Simulation summary

## ZrCo4Cu (F-43m)
r2SCAN meta-GGA results
remark: doubtful
average volume per atom: 13 Å³/atom

## ordered Mg0.5Zn0.5O (P6_3mc), pressurized to 3 GPa
r2SCAN meta-GGA results
average volume per atom: 12 Å³/atom